The reaction O-SiH3* + tBuOH → O-SiH2(OtBu)* + H2 (co-reactant's ligand exchange; following O-H* + SiH3(NiPr2) → O-SiH3* + HNiPr2; the grafted Si is bonded to one O of the surface) on α-cristobalite SiO2(101) surface with 4.9 single silanol groups/nm² (1.63 nm² cell) was studied in r2SCAN+rVV10 (remark: this method missed its lab check on barriers; a higher saddle may lie on the way), where its activation barrier (from the adsorbed state) equals 1.53 eV, its transition-state energy (relative to the separated reactants) equals 0.55 eV and its reverse barrier (from the adsorbed products) equals 2.00 eV.